Crystal & Symmetry & Case & Theory & Remark & Result & expt. \\
\hline
CaAl2Ge2 & P-3m1 & - & DFT (PBE) & - & density of states within about 0.4 eV of the Fermi level 0.123 states/eV per atom & - \\
(11$\bar{2}$0) rhombohedral NiSnSb$_{2}$ surface & R3m & film thickness 6.3 Å & DFT (r2SCAN) & - & work function 4.54 eV & - \\
Li2Pt3B & P4332 & (001) surface, 8.4 Å film & DFT (PBEsol) & - & density of states within about 0.2 eV of the Fermi level 0.339 states/eV per atom & - \\
(010) orthorhombic Ca$_{2}$AgGa surface & Amm2 & film thickness 6.1 Å & DFT (PBEsol) & - & surface energy 0.76 J/m2 & - \\
γ-MoC & P-6m2 & neutral C interstitial, 36-atom cell & DFT (PBE) & - & largest shift of a host atom 0.064 Å & - \\
(110) zinc-blende gallium(III) phosphide surface & - & film thickness 5.8 Å & DFT (r2SCAN) & - & mean distance to the nearest neighbour 2.334 Å; distance between the film's outermost nuclei 4.253 Å; shortest distance between two atoms 2.316 Å & - \\
indium(III) arsenide & - & film with its surfaces parallel to the (001) planes, approximately 14 Å thick, with N on the outermost As sites & DFT (PBE) & - & theoretical band gap 0.00 eV & - \\
Ga3PAs2 & Pmn21 & (100) surface, 7.9 Å film & WC & - & electron affinity 4.10 eV & - \\
rock-salt lithium bromide & - & - & RPBE+D3 & - & static dielectric constant 20.0 & static permittivity = 13.2 (NaCl type, infrared reflectivity oscillator fit) \\
MnP-type NiSi & Pnma & (001) surface, 5.6 Å film & DFT (r2SCAN) & - & work function 4.36 eV & NiSi (Pnma): work function = 4.7 eV \\
tetragonal MgHg$_{2}$Te$_{3}$ & I$\bar{4}$m2 & - & DFT (PBEsol) & doubtful: the gap is so narrow that the bands may be inverted & hole mass (harmonic mean over directions) 0.064 m_e & - \\
cubic In$_{4}$AsP$_{3}$ & P$\bar{4}$3m & - & DFT (PBE) & - & lattice constant a 6.014 Å & - \\